First-principles data

r2SCAN+rVV10 on rescaled r2SCAN geometries run on hexagonal vanadium aluminum carbide (P6₃/mmc, #194), V_Al–Cl complex, Cl neighboring 3 V, incl. Al vacancy formation, μ_Cl from HCl with H₂ as product, μ_Al from pure Al (remark: not checked against measurements) finished: solution energy E_sol excluding zero-point energy = 3.33 eV, impurity solution energy after r2SCAN zero-point correction = 3.33 eV
PW6B95-D3(BJ)//ωB97X-D3(BJ) run on bimolecular gas-phase exchange NiHCl + AlH₃ → NiH₂ + AlH₂Cl (remark: not checked against measurements; a ground state's spin is unsure) finished: ΔH_rxn at 298 K = -12.6 kJ/mol
RPBE//rev-vdW-DF2 run on Al(CH₃)₂Cl* → Al(CH₃)Cl* + CH₃* step on a mixed Al/Ir-terminated IrAl(110) slab carrying 7.8 co-adsorbed CH₃ per nm² beforehand, slab cell with a surface area of 1.02 nm² (remark: the barrier may be too high, as the path starts above the reactants' lowest state; a structure isn't fully relaxed) finished: transition-state energy relative to the gas-phase reactant = 3.49 eV
r2SCAN ΔSCF run on amorphous In-Zn oxide (In:Zn = 5:1), nearest metal to an H on metal at interstitial H (charge -1) (remark: not checked against measurements; a learned potential made the glass; without the cell's charged background, about 0.2 eV higher per unit of positive charge; some sites include a lasting rearrangement of the glass; most sites probably have a lower form) finished: Zn 2p BE shift vs. the defect-free film's Zn mean (average of 5 Zn sites) = -0.07 eV, minimum Zn 2p core-level shift (CLS) across 5 Zn sites, referenced to the mean Zn binding energy in the defect-free film = -0.25 eV, shift in Zn 2p core-electron binding energy (ΔCEBE) from the Zn average of the film without defects, maximum of 5 zinc sites = 0.12 eV
r2SCAN on r2SCAN+rVV10 geometries run on bare Al(111), O atom (bonded to 3 Al of the surface; one of 2 alike) of the adsorbed product of the step O2 → O* + O* (O2 dissociates at its O-O bond), coverage 0.91 per nm² (remark: the product may have lower forms) finished: net Bader charge of the oxygen atom in the ground state = -1.75 e, Q_Bader of O (final state, incl. core-hole charge) = -1.07 e, screening electrons gained by the adsorbate with the core hole (Bader count, which overstates charge transfer) = 0.33
r2SCAN+rVV10 run on hydroxylated (1̄11)-oriented monoclinic HfO₂ surface with 2.3 × 10¹⁴ terminal and 2.3 × 10¹⁴ bridging OH per cm², band of the torsion of OH bonded to Hf (mixed with the Hf-O stretch of OH bonded to Hf; motion of the slab's own bonds; 3 modes per cell) at the reacting site before the step O-H* + HfI4 → O-HfI3* + HI, 1.3 nm² per periodic cell (remark: such values missed their lab check in r2SCAN+rVV10; less sure, as it couples to atoms that were held) finished: intensity-weighted ⟨ν̃_harm⟩ = 535 1/cm, harmonic wavenumber with deuterium substituted for hydrogen = 465 1/cm
r2SCAN+rVV10 run on α-cristobalite SiO2(101) with 4.9 single silanols per nm², loss peak (mostly the O-H stretch of hydrogen-bonded OH bonded to Si; the 2nd highest in wavenumber of 3 such) in the infrared difference spectrum (after less before, reacting groups only, field normal to the surface, 20 cm-1 line width) of the step Si-O-H* + HfCl4 → Si-O-HfCl3* + HCl (earlier: SiCl4 binds at O-H and loses Cl as HCl, then H2O replaces the grafted group's Cl with OH, releasing HCl (three times)), 1.6 nm² cell (remark: such values missed their lab check in r2SCAN+rVV10; the product may have lower forms) finished: ω_harm = 3493 1/cm
r²SCAN run on cubic zirconium nitride (Fm3̄m, #225), under uniaxial strain perpendicular to (100), in-plane lattice parameters fixed finished: true stress at 1.2% elongation = 6.05 GPa, true stress at 3% elongation = 13.7 GPa, true stress at 6% elongation = 23.2 GPa, true stress at 9% elongation = 29.3 GPa
r²SCAN run on interfacial N at coincident Cu(001)/TiN(001), 1 solute per 0.83 nm², 13:9 surface unit cell match, twist angle 33.7°, TiN strain 1.5% and 1.5% (remark: not checked against measurements; an idealized interface, with no sites tried inside the TiN) finished: energy change on moving the solute from an interstitial site in bulk Cu to the most stable segregation site = -1.88 eV
RPBE on rescaled r2SCAN geometries run on cubic PtAl (P2₁3, #198), freestanding 3.9 nm thick membrane with (100) surface orientation, made, 32 atomic layers, both surfaces Al/Pt-terminated and cleaved 0.92 Å above the next Al/Pt layer finished: DOS at E_F = 0.153 states/(eV atom)
PBEsol ΔSCF on r2SCAN+rVV10 geometries run on clean AlN(101̄0), surface Al atom (bonded to H and 3 N; 0.1 Å below the adsorbate-free surface's top heavy atom) beside intact adsorbed SiH3(NMe2), areal coverage of 1.08 per square nanometer (remark: its lab check passed, but had no case like this; its calibration, in a metal, may not carry over; at best metastable, as a reacted form is lower) finished: E_B(Al 2p3/2) (adsorbate-free surface E_vac = 0, calibrated to one experimental line) = 77.34 eV
HSE06 on r2SCAN geometries run on cubic BN (F-43m) with Cd on 3.12% of the B sites (2.7×10²¹ cm⁻³), periodic array of neutral dopants, at the undoped r2SCAN lattice, no spin-orbit coupling (remark: not checked against measurements; the valence band edge is ill-defined) finished: calculated center energy of the second-lowest minority-spin in-gap band relative to E_v = 0.97 eV, calculated lower band edge of the second-lowest minority-channel impurity band in the gap above E_V = 0.86 eV, calculated top of the second-lowest in-gap impurity band (minority spin) vs. VBM = 1.10 eV, filling of the second-lowest minority-spin impurity band in the gap = 52 %, Cd share of the second-lowest minority-spin impurity band in the gap = 20 %, site-projected weight on the neighbors of Cd (second in-gap impurity band from the bottom, minority spin) = 43 %